Simulation summary

At the r²SCAN+SOC level, ZrTi4VN6 (zirconium titanium vanadium nitride) in R3 shows a volume per atom of 9.8 Å³ per atom.

According to SOGGA, ordered Ba0.5Ca0.5F in R-3m has a volume per atom of 25.4 Å³ per atom.